{"formula": "pristine Si(001)(2×1)", "case": "band of the bend of SiH bonded to three Si (2 modes per cell) at the reacting site after the step SbH3(g) → SbH2* + H* (at the two atoms of one dimer (bare Si and bare Si)), 2.4 nm² cell", "xc": "rev-vdW-DF2", "remark": "not checked against measurements; the product may have lower forms", "IR band intensity per simulation cell (electric field along the surface normal) [km/mol]": 0.4}
{"formula": "3C-silicon carbide", "case": "vacancy on the C sublattice, charge +2, no free-carrier scattering", "xc": "r2SCAN + T-matrix and Boltzmann transport", "remark": "this method missed its lab check on dopants that give free carriers; the defect's scattering is probably a little low; may not be converged in the phonon mesh; a lower structure may have been missed; this charge state may not be the stable one", "lattice heat conductivity for 1 × 10¹⁷ defects per cubic centimetre at 300 K [W m-1 K-1]": 503, "phonon thermal conductivity at 300 K and a defect density of 1 × 10¹⁸ cm⁻³ [W m-1 K-1]": 489, "κ_lat(300 K) at a defect concentration of 1×10¹⁹ cm⁻³ [W m-1 K-1]": 406, "κ_latt(300 K) at a defect concentration of 1×10²⁰ cm⁻³ [W m-1 K-1]": 232, "300 K lattice thermal conductivity at a defect density of 1E21 cm-3 [W m-1 K-1]": 98.7}
{"formula": "rutile cell of 16 TiO2 formula units in which 1 Ba and 2 Ta occupy Ti sites", "case": "lowest arrangement found, stress-free, space group P1, the ideal rutile cell's axes a ≤ b", "xc": "LDA", "remark": "the same calculation in PBEsol on the r2SCAN+rVV10 structure missed its lab check; the rutile cell is partly reconstructed; the rutile cell can't hold a distortion that may lower it", "ion-clamped dielectric constant in the a direction": 6.75, "b-axis optical permittivity": 6.86, "optical permittivity ε_∞ along c": 7.76}
{"formula": "a single Cu adatom on one layer of pseudomorphic Ru on Cu(111)", "xc": "PBEsol", "remark": "not checked against measurements; the adatom is metastable, as it's lower once it enters or rearranges the surface; a lower route may have been missed; the adatom is partly embedded, or the surface buckles under it; the added element's arrangement is assumed", "activation energy for adatom hopping along the easiest direction [eV]": 0.340}
{"formula": "NH3 adsorbed on Al/Sc-terminated Al3Sc(111)", "xc": "optB88-vdW//rev-vdW-DF2", "remark": "the same calculation in rev-vdW-DF2 missed its lab check", "surface binding energy of the adsorbate, E_b (negative if bound) [eV]": -1.04}
{"formula": "reaction CoFCl(g) → CoCl(g) + F(g)", "xc": "r2SCAN-D4//ωB97X-D3(BJ)", "remark": "not checked against measurements", "D_0 [eV]": 5.06}
{"formula": "copper dialuminide", "sg": "I4/mcm", "case": "Rh diffusing by the vacancy mechanism, on Al's site, paired with a vacancy of Al", "xc": "RPBE on r2SCAN geometries", "remark": "the same calculation in r2SCAN missed its lab check", "E_a for diffusion at constant c_v [eV]": 0.61}
{"formula": "a-InGaZnO4 at a low density of 5.24 g/cm³", "case": "Zn atom (with a share of the trapped electrons; neighbours O at 1.95 and 2.18 Å; H at 1.97 Å; nearest metal In at 2.61 Å; 1.47 Å from the defect) at an O vacancy holding one H (charge -1; as H on metal; the missing O was bonded to 1 In, 1 Ga and 1 Zn; nearest metals Zn at 1.5 Å, Ga at 1.9 Å, In at 2.2 Å, Zn at 2.7 Å and In at 3.1 Å)", "xc": "LAK on r2SCAN geometries", "remark": "such values missed their lab check; a learned potential made the glass; metals trap two of the electrons, and in HSE06 such forms are almost never as stable as charge +1", "⁶⁷Zn quadrupole coupling C_Q (eQV_zz/h) [MHz]": -29.2, "asymmetry parameter η of the electric field gradient tensor": 0.60}
{"formula": "tetragonal (P42/nmc) Hf0.5Zr0.5O2 with Si on 6.25% of the cation sites and uncompensated vacancies on 1.56% of the O sites", "case": "stress-free, one quasi-random Hf15Zr15Si2O63 cell", "xc": "PBEsol", "remark": "the same calculation in r2SCAN+rVV10 missed its lab check; the tetragonal cell is distorted, and is tetragonal only on average; the cell is held, and may deform if free", "mean static dielectric constant at fixed strain": 61.7, "minimum principal value of the static relative permittivity tensor at fixed strain": 20.5, "middle principal static relative permittivity at fixed strain": 47.7, "largest principal static dielectric constant at fixed strain": 117.0}
{"formula": "monoclinic HfO2(010) between Mo(110) electrodes", "case": "O atom (bonded to 2 Hf at 2.09 to 2.72 Å and 3 Mo at 2.12 to 2.16 Å; 1.4 Å outside the electrode's outer plane) in a stack", "xc": "r²SCAN", "remark": "one small model of the interface", "ground-state atoms-in-molecules (AIM) charge on O [e]": -1.30}
{"formula": "Sc-substituted AlN in the layered hexagonal phase, kept flat, with Sc at 50% cation-site occupancy", "case": "clamped to the wurtzite phase's (0001) plane at -2% biaxial strain, one quasi-random Al24Sc24N48 cell", "xc": "r2SCAN+rVV10", "effective number of nearest neighbors of Al": 3.5, "mean bond length around Al [angstrom]": 1.861, "effective number of nearest neighbors of Sc": 4.3, "mean bond length around Sc [angstrom]": 2.052, "effective number of nearest neighbors of N": 3.7, "mean bond length around N [angstrom]": 1.941}
{"formula": "m-hafnium oxide", "case": "H_i–F_i center, charge -1, spin 1/2, about C1 symmetry, nucleus: Hf with 7 O at 2.05 to 2.22 Å, 3.39 Å from the atom with the most spin", "xc": "HSE06", "remark": "hardly checked against measurements for such a metal; this charge is never the stable one; the orbital term is left out, and may be large; the isotropic part lacks core polarization", "¹⁷⁷Hf Fermi contact hyperfine interaction [MHz]": 18.8, "¹⁷⁷Hf anisotropic hyperfine parameter b (A∥ = a + 2b) [MHz]": -0.79}
{"formula": "α-cristobalite SiO2(101) slab terminated by 4.9 single Si–OH groups per nm² of surface", "case": "etch step (*O)3Si(CH3) + H(g) → (*O)3Si(CH2•) + H2(g) (H• taking H), 1.63 nm² cell", "xc": "HSE06-D3(BJ)//r2SCAN+rVV10 with a CCSD(T) cluster correction", "remark": "this method missed its lab check on barriers; semilocal DFT tends to lower or remove radicals' barriers", "intrinsic activation barrier (referenced to the adsorbed reactants) [eV]": 0.51, "ΔE_TS vs. isolated reactants [eV]": 0.48, "backward barrier from the surface-bound products [eV]": 0.57, "effective barrier (largest energy rise from an earlier to a later state along the pathway, including desorption) [eV]": 0.51}
{"formula": "reaction Ti(CH3CH(CH3)O)4* → Ti(CH3CH(CH3)O)3* + CH3CH(CH3)O* on N/Ti-terminated TiN(100)", "xc": "rev-vdW-DF2", "remark": "this method puts whole depositions too far uphill", "ΔE_r (each adsorbed species calculated separately) [eV]": 1.26}
{"formula": "clean Si0.5Ge0.5(001)-2×1", "case": "band of the symmetric Si-H stretch of SiH3 bonded to Si (one mode per cell) at the reacting site after the step SiH4(g) → SiH3* + H* (at the two atoms of one dimer (bare Si and bare Si)), 2.5 nm² cell", "xc": "rev-vdW-DF2", "remark": "the product may have lower forms", "band position (harmonic approximation) [cm⁻¹]": 2117}
{"formula": "interstitial N in an Mo(110)-electroded amorphous Al2O3 stack with an areal O excess of 6.2 nm⁻²", "case": "1.3 Å from the electrode's outer plane at interface 1, 8.9×10¹³ per cm²", "xc": "HSE06", "remark": "one site in one model; the defect moves or rebonds away from this site; not checked against measurements", "defect formation energy at the electrode Fermi level, referenced to N2 molecules [eV]": -2.17}
{"formula": "aqueous-phase Si-N cleavage by HF + H3PO4 in Si(OH)3-NH2 (SiN cluster model)", "case": "3 further explicit waters, etchant at 1 mol/L, its parts already together, associative path", "xc": "r2SCAN-D4/SMD//B3LYP-D4", "remark": "this method missed its lab check", "ΔG of the reactant complex vs. separated reactants (25 °C) [kJ mol⁻¹]": -18.5, "G_rel of the Si–F bond-forming, H-transfer transition state TS1 (25 °C, zero at separated reactants) [kJ mol⁻¹]": -10.8, "free energy of the adduct intermediate relative to the isolated reactants at 25 °C [kJ mol⁻¹]": -53.6, "Gibbs free energy change ΔG on going from the separated reactants to the second TS (Si–N scission) at 25 °C [kJ mol⁻¹]": -27.1, "ΔG of the product complex vs. separated reactants (25 °C) [kJ mol⁻¹]": -89.8}
{"formula": "clean GaN(10-10) surface", "case": "reaction GaCl3(g) → GaCl2* + Cl* (dissociative adsorption; GaCl2 goes to the N atom and Cl to the Ga atom) at two bonded surface atoms (bare Ga and bare N), 1.32 nm² cell", "xc": "ωB97M-V//r2SCAN+rVV10", "remark": "not checked against measurements", "E_ads before reaction (negative = bound) [eV]": -3.32}
{"formula": "a-Al2O3 slab with 7.2 surface OH per nm²", "case": "reaction OctSH → C8H17S* + H* (by S-H scission; OctSH = 1-octanethiol), 2.22 nm² cell", "xc": "rev-vdW-DF2//r2SCAN+rVV10", "remark": "not checked against measurements; one patch of a glass that a learned potential made; the slab has a lower form", "adsorbed-product state energy with respect to the isolated reactants [eV]": -0.60}
{"formula": "single F-for-O substitution in an amorphous oxide with cation composition In:Ga:Zn = 1:3:2", "case": "at an O site originally bonded to Ga at 1.84 Å, Zn at 1.89 Å, In at 2.16 Å, Fermi level at the conduction band minimum, against ½F2 and ½O2", "xc": "HSE06", "remark": "a learned potential made the glass; not checked against measurements; one site in one model; may include the glass's own relaxation", "defect formation energy E^f[X^q] for q = +1 [eV]": -0.59}
{"formula": "bare Pnma-NiSi(010) (shortest cell edge along b)", "case": "surface Ni atom (bonded to H and 4 Si; 0.2 Å above the adsorbate-free surface's top heavy atom) beside intact adsorbed SiHMe3, coverage 0.89 per nm²", "xc": "r2SCAN ΔSCF on r2SCAN+rVV10 geometries", "remark": "its lab check passed, but had no case like this; the thin slab distorts; the surface is metastable, as it has a lower form", "Ni 2p3/2 chemical shift referenced to the substrate's own Ni 2p3/2 line [eV]": -0.66, "ΔBE_initial(Ni 2p3/2) vs. substrate peak [eV]": -0.67, "relaxation contribution to the Ni 2p3/2 chemical shift with respect to the substrate peak [eV]": 0.01}
{"formula": "aqueous conversion of [Zr(H2PO2)(OH)3(H2O)2] (distorted octahedral, singlet, ligand bound by 1 O) to [Zr(H2PO2)(OH)3(H2O)] (trigonal bipyramidal, singlet, ligand bound by 1 O)", "case": "balanced by liquid water; ligand, in any protonation state: hypophosphite", "xc": "r2SCAN-D4/SMD//B3LYP-D4 with no outer waters", "remark": "not checked against measurements", "standard Gibbs free energy change at 25 °C [kJ mol⁻¹]": 24.5}
{"formula": "aqueous cleavage of the Si-Si bond of Si(OSiH3)(SiH3)(OH)-SiH3 (a cluster model of silicon with oxygen) by water", "case": "3 further explicit waters, in pure water, associative path", "xc": "ωB97M-V/C-PCM//B3LYP-D4", "remark": "this method missed its lab check; in ωB97M-V/SMD it lies below a neighboring minimum, so is no barrier from that side", "free energy of TS1 with respect to the isolated reactants at 25 °C (Si–O formation with 2 H transfers) [kJ mol⁻¹]": 89.1, "free energy of the H-transfer transition state TS3 relative to the isolated reactants at 25 °C [kJ mol⁻¹]": 78.2}
{"formula": "rutile tin dioxide", "case": "v_O, charge +1, spin 1/2, about C2v symmetry, nucleus: Sn with 5 O at 2.01 to 2.06 Å, with the most spin, mean of 2 alike", "xc": "r2SCAN on HSE06 geometries", "net spin within the atom's Voronoi cell [electrons]": 0.162}
{"formula": "amorphous InGaZnO4 capped with amorphous SiO2", "case": "Si atom (bonded to 4 O at 1.60 to 1.65 Å; 2.3 Å from the defect's centre; 0.3 Å into the amorphous InGaZnO4 from the interface) at interstitial H (charge +1; 1.8 Å into the amorphous SiO2 from the interface) in a stack", "xc": "r2SCAN ΔSCF on HSE06 geometries", "remark": "atoms' shifts narrowly missed their lab check; one small model of the interface; includes a wider rearrangement of the stack; the frozen core made Si's shifts 12% too large in test molecules; includes this model's interface dipole", "Si 2p core-level shift with respect to the mean binding energy in the interior of a-SiO2 without the defect [eV]": -0.39}
{"formula": "C", "sg": "Fd-3m", "case": "B on C's site next to N on C's site, in its lowest form at each charge", "xc": "HSE06", "relaxation volume in charge state 0 [Å^3]": 1.0, "slope of the defect formation energy versus biaxial strain in the (001) plane (tensile positive) for charge state 0 [meV/%]": -54, "strain sensitivity of the defect formation energy under [110] uniaxial tensile stress, signed minimum over orientations (q = 0) [meV/%]": -29, "dE_f/dε for uniaxial stress ∥ [110] (ε > 0 in tension, q = 0, max. over orientations) [meV/%]": -25}
{"formula": "the reaction Ru(cod)(CO)2* → Ru(cod)(CO)* + CO* on Ru(0001)", "case": "cod: 1,5-cyclooctadiene", "xc": "r2SCAN+rVV10//rev-vdW-DF2", "remark": "this method puts whole depositions too far uphill", "ΔE_r (each adsorbed species calculated separately) [eV]": -0.02}
{"formula": "monoclinic zirconia", "case": "C_O, charge +3, spin 1/2, on the O site with 3 Zr at a mean 2.09 Å, about C1 symmetry, nucleus: O with 4 Zr at 2.11 to 2.32 Å, 4.22 Å from the atom with the most spin", "xc": "HSE06", "isotropic part of the ¹⁷O hyperfine tensor [MHz]": -6.78, "¹⁷O anisotropic hfi parameter (A∥ − a)/2 [MHz]": -2.11, "nuclear quadrupole coupling constant of ¹⁷O [MHz]": 0.73, "η_Q": 0.83, "net spin within the atom's Voronoi cell [electrons]": 0.014, "spin-up minus spin-down s occupation in the atom's PAW sphere [electrons]": 0.001}
{"formula": "Re2Al", "sg": "I4/mmm", "case": "Al on Re's site paired with one Re vacancy", "xc": "RPBE + transition-state theory with r2SCAN vibrations", "remark": "the same calculation in r2SCAN missed its lab check on diffusion in compounds", "log10 of the basal-plane defect diffusion coefficient in cm²/s at 300 °C": -21.5}
{"formula": "bare W(110) surface", "case": "NH3 adsorbed on a full inhibitor layer of bis(dimethylamino)dimethylsilane (bound by SiMe2(NMe2)2 → SiC4H12N* + C2H6N*; 1.3 per nm²), 1.48 nm² cell", "xc": "RPBE//r2SCAN+rVV10", "remark": "r2SCAN+rVV10 missed its lab check on layers' densities and losses", "adsorption energy for molecular (undissociated) adsorption, negative if favourable [eV]": 0.35}
{"formula": "anion-doped polar o-HfO2 with 3.12% of the anion sites occupied by N and 1.56% of the O sites vacant as charge compensation", "case": "(001) film at +2% biaxial strain, Hf32O61N2 cell, single domain, axis 1 the long one and 3 along the polarization as counted from fluorite", "xc": "r2SCAN+rVV10", "remark": "not checked against measurements", "piezoelectric stress constant e33 [C/m²]": -1.70, "piezoelectric stress constant e31 [C/m²]": -2.53, "piezoelectric stress constant e32 [C/m²]": -1.55, "piezoelectric stress constant e15 [C/m²]": -0.47, "piezoelectric stress constant e24 [C/m²]": 0.45}
{"formula": "anatase (titanium dioxide)", "case": "N_O, charge 0, spin 1/2, about C2v symmetry, nucleus: O with 3 Ti at 1.92 to 2.00 Å, 2.52 Å from the atom with the most spin, mean of 2 alike", "xc": "PBEsol on HSE06 geometries", "remark": "this charge is never the stable one", "isotropic part of the ¹⁷O hyperfine tensor [MHz]": -0.83, "¹⁷O anisotropic hfi parameter (A∥ − a)/2 [MHz]": -3.00, "nuclear quadrupole coupling constant of ¹⁷O [MHz]": -0.78, "net spin within the atom's Voronoi cell [electrons]": 0.020}